Computed values

[r2SCAN+rVV10] CsLaTe3Zn (space group No. 63), neutral Zn monovacancy (V_Zn), Zn-rich: ΔEf = 2.31 eV
[r2SCAN+U] CaNiO2 (space group No. 166), neutral O monovacancy (V_O), O-rich: ΔEf = 6.17 eV
[r2SCAN+U] SrMn3(PO4)3 (space group Imma), neutral Mn vacancy, Mn-rich: ΔEf = 5.24 eV
[r2SCAN meta-GGA] BaO10Sc2Si3 (space group No. 11), neutral O monovacancy (V_O), O-rich: ΔEf = 5.56 eV
[r2SCAN+rVV10] Cd4TeSe2S (space group I-42m), neutral Cd vacancy, Cd-rich: ΔEf = 3.31 eV
[r2SCAN+rVV10] CdMg2S4Zn (space group No. 31), neutral Zn monovacancy (V_Zn), Zn-rich: ΔEf = 4.92 eV
[r2SCAN meta-GGA] Hf2Rh (space group No. 139), neutral Hf monovacancy (V_Hf), Hf-rich: ΔEf = 3.47 eV
[r2SCAN+U] Cr2KLaO8 (space group No. 14), neutral O monovacancy (V_O), O-rich: ΔEf = 2.43 eV